Calculated properties

[HSE06 ΔSCF on r2SCAN geometries] amorphous In-Zn oxide (In:Zn = 5:1), In atom (neighbours O at 2.13, 2.17, 2.20, 2.34 and 2.42 Å; H at 1.80 Å; nearest metal In at 3.23 Å; 1.8 Å from the defect) at an O vacancy holding two H (charge 0; as two H on metals; the missing O was bonded to 3 In; nearest metals In at 2.0 Å, In at 2.3 Å, In at 2.5 Å, Zn at 2.9 Å and In at 3.4 Å) (remark: not checked against measurements; a learned potential made the glass): ΔE_B(In 3d) with respect to the pristine-film In average = 0.07 eV
[r2SCAN ΔSCF] a-InGaZnO (In:Ga:Zn = 3:1:1), In atom (with a share of the trapped electrons; neighbours O at 2.17, 2.18 and 2.19 Å; nearest metal Zn at 3.01 Å; 1.89 Å from the defect) at an O vacancy with one H 2.7 Å away (charge -1; as H on metal; the missing O was bonded to 4 In; the metals nearest to the vacant site are In at 1.9 Å, In at 2.3 Å, In at 2.6 Å, In at 2.7 Å and In at 2.8 Å) (remark: not checked against measurements; a learned potential made the glass; it may ionize in a larger cell; metals trap two of the electrons, and in HSE06 such forms are almost never as stable as charge +1; without the cell's charged background, about 0.2 eV higher per unit of positive charge): ΔE_B(In 3d) with respect to the pristine-film In average = -0.62 eV